[DFT (r2SCAN)] tetragonal Zn6CuV (space group P4/mmm), neutral vanadium monovacancy (v(V)), 32-atom supercell (remark: doubtful): mean radial shift ⟨Δr⟩ of the defect's first neighbours (negative if inward) = -0.038 Å, largest atomic shift in the host crystal = 0.057 Å
[DFT (r2SCAN)] trigonal Sn3Pt2Sc3 (space group P31m), neutral scandium-on-tin antisite (Sc(Sn)), 24-atom supercell: mean radial shift ⟨Δr⟩ of the defect's first neighbours (negative if inward) = -0.025 Å, largest atomic shift in the host crystal = 0.283 Å
[DFT (r2SCAN)] monoclinic Cu12Sr (space group C2/m), neutral copper monovacancy (V(Cu)) (10-fold site), 26-atom supercell: mean radial shift ⟨Δr⟩ of the defect's first neighbours (negative if inward) = -0.022 Å, largest atomic shift in the host crystal = 0.096 Å
[DFT (r2SCAN)] orthorhombic ZnCd3O4 (space group Cmmm), neutral zinc-on-cadmium antisite (Zn(Cd)) (site 1 of 2), 32-atom supercell: mean radial shift ⟨Δr⟩ of the defect's first neighbours (negative if inward) = -0.150 Å, largest atomic shift in the host crystal = 0.272 Å
[DFT (r2SCAN)] Ti4Cu3Al (space group P4mm), neutral Ti vacancy (site 4 of 4), 32-atom cell: mean radial shift ⟨Δr⟩ of the defect's first neighbours (negative if inward) = -0.066 Å, largest atomic shift in the host crystal = 0.239 Å
[hybrid DFT (HSE06)] In4Al3P4As3 (space group P1), neutral P-on-In antisite (site 4 of 4), 28-atom cell: mean radial shift ⟨Δr⟩ of the defect's first neighbours (negative if inward) = -0.107 Å, largest atomic shift in the host crystal = 0.269 Å
[DFT (r2SCAN)] monoclinic Al3Ga3N5P (space group Pm), neutral nitrogen monovacancy (V(N)) (site 5 of 5), 24-atom supercell: mean radial shift ⟨Δr⟩ of the defect's first neighbours (negative if inward) = -0.012 Å, largest atomic shift in the host crystal = 0.197 Å
[DFT (r2SCAN)] hexagonal AlCrTiC (space group P-6m2), neutral aluminum monovacancy (V(Al)) (next to 6 Al and 6 Cr), 32-atom supercell: mean radial shift ⟨Δr⟩ of the defect's first neighbours (negative if inward) = 0.027 Å, largest atomic shift in the host crystal = 0.056 Å
[DFT (r2SCAN)] hexagonal VCaB4 (space group P6/mmm), neutral calcium monovacancy (v(Ca)), 24-atom supercell (remark: doubtful: the cell, or its vacuum, may be too small for this result): mean radial shift ⟨Δr⟩ of the defect's first neighbours (negative if inward) = 0.006 Å, largest atomic shift in the host crystal = 0.026 Å
[DFT (PBEsol)] trigonal Zn3MgS4 (space group P3m1), neutral zinc monovacancy (V(Zn)) (site 5 of 6), 48-atom supercell: mean radial shift ⟨Δr⟩ of the defect's first neighbours (negative if inward) = -0.046 Å, largest atomic shift in the host crystal = 0.123 Å
[DFT (r2SCAN)] rhombohedral CoV3Hf2 (space group R-3m), neutral hafnium-on-vanadium antisite (Hf(V)), 24-atom supercell: mean radial shift ⟨Δr⟩ of the defect's first neighbours (negative if inward) = 0.085 Å, largest atomic shift in the host crystal = 0.104 Å
[r2SCAN+D3(BJ)] monoclinic Hf3ScTe8 (space group C2/m), neutral scandium-on-hafnium antisite (Sc(Hf)) (site 1 of 2), 24-atom supercell (remark: doubtful: a label or description may not fit the structure that was computed): mean radial shift ⟨Δr⟩ of the defect's first neighbours (negative if inward) = 0.027 Å, largest atomic shift in the host crystal = 0.032 Å